When the (11-20) surface of InAl₂P₂Sb (No. 156) (thickness t = 8.1 Å) is calculated with HSE12 (remark: doubtful: this k-mesh is coarse for a metal), the ionization energy is 5.39 eV.
We ran mBEEF on the (100) surface of CaYAgS₃ (No. 11) (thickness t = 21.9 Å) and found that its ionization energy is 5.82 eV.
We ran r2SCAN-L on the (010) surface of Cu₂CdGeS₃Te (No. 8) (thickness t = 15.8 Å) and found that its ionization energy is 5.43 eV.
We ran rVV10 on a two-dimensional structure of VPt₂SSe₅ (No. 8) (2-layer) (remark: doubtful) and found that its ionization energy is 5.33 eV.
We ran r2SCAN on the (110) surface of HoOH (No. 216) (thickness t = 5.5 Å) and found that its ionization energy is 4.47 eV.
We ran PBEsol on the (100) surface of ScHfTaO6 (P42nm) (9.6 Å film) and found that its ionization energy is 7.80 eV.
When the (110) surface of RbBaHgBi (No. 216) (thickness t = 11.9 Å) is calculated with SCAN, the ionization energy is 2.81 eV.
When the (001) surface of sodium hexafluoroscandate (Na₃ScF₆) (No. 14) (thickness t = 4.1 Å) is calculated with PBEsol, the ionization energy is 7.15 eV.
We ran HSEsol+SOC on the (100) surface of anti-K2NiF4-type K₄OBr₂ (thickness t = 7.7 Å) and found that its ionization energy is 3.45 eV.
When the (101) surface of K2OsO2Cl4 (I4/mmm) (5.4 Å film) is calculated with HSE06, the ionization energy is 7.20 eV.
We ran HSE06 on the (110) surface of wolframite-type magnesium molybdate (thickness t = 7.2 Å) and found that its ionization energy is 8.71 eV.
When the (010) surface of MgSnPAs (Cc) (8.5 Å film) is calculated with HSE06, the ionization energy is 5.80 eV.
When the (100) surface of Ca2ZnO3 (Cmc21) (11.2 Å film) is calculated with EV93, the ionization energy is 2.88 eV.
When a sheet of Sn2ZrF8 (C2/m) (2 layers) is calculated with HISS, the ionization energy is 7.53 eV.
When the (010) surface of vanadyl molybdate (VMoO₅) (No. 8) (thickness t = 3.7 Å) is calculated with r2SCAN, the ionization energy is 5.92 eV.
When a two-dimensional structure of La₂PbI₂ (No. 166) (number of layers: 1) is calculated with LDA, the ionization energy is 4.44 eV.